{"formula": "an adlayer of NH on Rh(100)", "case": "1.16 nm² cell", "xc": "rev-vdW-DF2", "average formation energy per adsorbate at a coverage of 0.9 nm⁻², relative to gas-phase NH3 and H2 [eV]": -0.46, "average formation energy per adsorbate at a coverage of 3.4 nm⁻², relative to gas-phase NH3 and H2 [eV]": -0.44, "average formation energy per adsorbate at a coverage of 5.2 nm⁻², relative to gas-phase NH3 and H2 [eV]": -0.33, "average formation energy per adsorbate at a coverage of 6.9 nm⁻², relative to gas-phase NH3 and H2 [eV]": -0.27}
{"formula": "layer of adsorbed CH3O on the Al/Cu-terminated (101) facet of θ-CuAl2", "case": "1.41 nm² cell", "xc": "r2SCAN+rVV10//rev-vdW-DF2", "remark": "not checked against measurements; the surface itself rearranges", "mean formation energy per adsorbate at 4.3 per nm², referenced to CH4(g), H2O(g) and H2(g) [eV]": -0.25, "mean formation energy per adsorbate at 5.7 per nm², referenced to CH4(g), H2O(g) and H2(g) [eV]": -0.17, "mean formation energy per adsorbate at 8.5 per nm², referenced to CH4(g), H2O(g) and H2(g) [eV]": -0.06}
{"formula": "adlayer of MoCp on Si-terminated Mo5Si3(110)", "case": "1.68 nm² cell", "xc": "rev-vdW-DF2", "remark": "not checked against measurements; a forced packing, past saturation", "mean energy of formation per adsorbate from Mo(s), CH4(g) and H2(g) at 6.0 per nm² [eV]": 6.54}
{"formula": "an adlayer of NH2 on Al/Cu-terminated η2-CuAl(001) (axes b < c < a)", "case": "1.23 nm² cell", "xc": "r2SCAN+rVV10//rev-vdW-DF2", "remark": "not checked against measurements", "average formation energy per adsorbate at a coverage of 0.8 nm⁻², relative to gas-phase NH3 and H2 [eV]": -1.25}
{"formula": "atomic O adlayer on Al/Ru-terminated RuAl(110)", "case": "1.01 nm² cell", "xc": "optB88-vdW//rev-vdW-DF2", "remark": "not checked against measurements; the surface itself rearranges; at best metastable in rev-vdW-DF2; lies above a mixture of thinner and denser layers in rev-vdW-DF2; may be far too high, as forms that rebuild the surface were set aside", "mean energy of formation per adsorbate from O2(g) at 12.8 per nm² [eV]": -3.16}
{"formula": "adlayer of dmap on Ni/Si-terminated NiSi(010) (axes b < a < c)", "case": "1.73 nm² cell, dmap: 1-dimethylamino-2-propoxide", "xc": "r2SCAN+rVV10//rev-vdW-DF2", "remark": "not checked against measurements", "average formation energy per adsorbate at a coverage of 4.0 nm⁻², relative to gas-phase CH4, H2O, NH3 and H2 [eV]": 3.66}
{"formula": "adlayer of NiCp on Al-terminated NiAl(100)", "case": "1.0 nm² cell", "xc": "rev-vdW-DF2", "remark": "not checked against measurements", "mean energy of formation per adsorbate from Ni(s), CH4(g) and H2(g) at 1.0 per nm² [eV]": 3.52, "mean energy of formation per adsorbate from Ni(s), CH4(g) and H2(g) at 2.0 per nm² [eV]": 3.62, "mean energy of formation per adsorbate from Ni(s), CH4(g) and H2(g) at 3.0 per nm² [eV]": 3.73, "mean energy of formation per adsorbate from Ni(s), CH4(g) and H2(g) at 4.0 per nm² [eV]": 4.24}
{"formula": "CH* on Ir(100)", "case": "1.19 nm² cell", "xc": "optB88-vdW//rev-vdW-DF2", "average formation energy per adsorbate at a coverage of 0.8 nm⁻², relative to gas-phase CH4 and H2 [eV]": 0.27, "average formation energy per adsorbate at a coverage of 3.4 nm⁻², relative to gas-phase CH4 and H2 [eV]": 0.27, "average formation energy per adsorbate at a coverage of 5.0 nm⁻², relative to gas-phase CH4 and H2 [eV]": 0.34, "average formation energy per adsorbate at a coverage of 6.7 nm⁻², relative to gas-phase CH4 and H2 [eV]": 0.38, "average formation energy per adsorbate at a coverage of 7.6 nm⁻², relative to gas-phase CH4 and H2 [eV]": 0.51, "average formation energy per adsorbate at a coverage of 8.4 nm⁻², relative to gas-phase CH4 and H2 [eV]": 0.62}